First-principles data

Task: estimate the DFT-r2SCAN result for the (01-18) surface of Y3Ga4Se (space group R-3m).
Answer: work function 3.77 eV

Q: What does DFT-r2SCAN give for IrAlSi6 (0001) (space group R-3m)?
A: The work function is 4.76 eV.

Task: estimate the DFT-r2SCAN result for Sc2NbB5 (131) (space group Cmcm).
Answer: work function 3.83 eV

Task: estimate the r2SCAN+rVV10 result for the (001) surface of OsTe3 (space group Pnnm).
Answer: work function 4.85 eV

Q: What does DFT-r2SCAN give for the (11-20) surface of Sc4Hf2Tc3Al3 (space group P-3m1)?
A: The work function is 4.05 eV.

Q: What does DFT-r2SCAN give for D022 tantalum trialuminide (112)?
A: The work function is 4.36 eV.
When TaAl3 (phase not stated) is measured, the work function is 3 eV (1500 K, approximate).

Task: estimate the DFT-r2SCAN result for Ru2Si (210) (space group Fm-3m).
Answer: work function 4.86 eV

Q: What does DFT-r2SCAN give for BaCo2Al9 (11-20) (space group P6/mmm) (no spin)?
A: The work function is 4.00 eV.

Task: estimate the DFT-r2SCAN result for the (2-1-13) surface of CuTi3S6 (space group R-3).
Answer: work function 5.18 eV

Q: What does DFT-r2SCAN give for the (102) surface of TaMo3 (space group P4/mmm)?
A: The work function is 4.56 eV.

Task: estimate the r2SCAN+rVV10 result for Sr3Ge2N2 (20-1) (space group P2_1/m).
Answer: work function 2.94 eV

Task: estimate the DFT-r2SCAN result for the (112) surface of Ni9Pt (space group I4/mmm).
Answer: work function 4.62 eV

Q: What does DFT-r2SCAN give for the (10-11) surface of Tc (space group P63/mmc)?
A: The work function is 4.54 eV.

Task: estimate the DFT-r2SCAN result for B35 CoSn (20-21).
Answer: work function 4.46 eV

Task: estimate the DFT-r2SCAN result for MgCu2-type GdCo2 (331).
Answer: work function 3.17 eV

Q: What does DFT-r2SCAN give for yttrium palladium borocarbide (101) (space group I4/mmm)?
A: The work function is 2.84 eV.

Task: estimate the DFT-r2SCAN result for K2F (01-12) (space group P-3m1).
Answer: work function 2.13 eV

Q: What does DFT-r2SCAN give for the (331) surface of LiAu2Sn (space group Fm-3m)?
A: The work function is 4.09 eV.

Task: estimate the DFT-r2SCAN result for the (10-10) surface of PaNi3 (space group P63/mmc) (no spin).
Answer: work function 4.27 eV

Q: What does DFT-r2SCAN give for CrB-type YGe (101) (space group Cmcm)?
A: The work function is 3.65 eV.

Task: estimate the DFT-r2SCAN result for the (101) surface of Na4Pd2O (space group P4/nmm).
Answer: work function 2.48 eV

Task: estimate the r2SCAN+rVV10 result for AgSb3 (10-14) (space group R-3m).
Answer: work function 4.27 eV

Q: What does DFT-r2SCAN give for pyrite-type gold diantimonide (100)?
A: The work function is 4.56 eV.

Q: What does r2SCAN+rVV10 give for SnTe3 (001) (space group P4/mmm)?
A: The work function is 4.76 eV.

Task: estimate the DFT-r2SCAN result for ordered Hg0.5Cd0.5In (221) (space group P4/mmm).
Answer: work function 3.97 eV

Task: estimate the DFT-r2SCAN result for Sc4GaO (010) (space group Cmcm).
Answer: work function 2.65 eV

Task: estimate the DFT-r2SCAN result for Y2InN (041) (space group Cmcm).
Answer: work function 3.64 eV

Q: What does DFT-r2SCAN give for Ti3NbC4 (100) (space group I4/mmm)?
A: The work function is 4.01 eV.

Q: What does DFT-r2SCAN give for Fe4CoGa2 (01-18) (space group R-3m)?
A: The work function is 4.23 eV.

Task: estimate the DFT-r2SCAN result for TaSiAs (001) (space group P4/nmm).
Answer: work function 5.21 eV

Task: estimate the DFT-r2SCAN result for the (100) surface of Ca6AgIn2 (space group P42/mnm).
Answer: work function 2.50 eV

Task: estimate the DFT-r2SCAN result for the (111) surface of HfTa8MoGa2 (space group Cccm).
Answer: work function 3.81 eV